r²SCANh predicts that Cs8PdSn7I8O48 (space group P312, #149) has a calculated band gap with spin-orbit coupling of 3.64 eV, a density of 4.80 g/cm³ and an energy above competing phases of 41 meV/atom.

HSE06 hybrid DFT predicts that K3Zn4InF12 (space group Im-3m, #229) has a calculated band gap with spin-orbit coupling of 5.05 eV.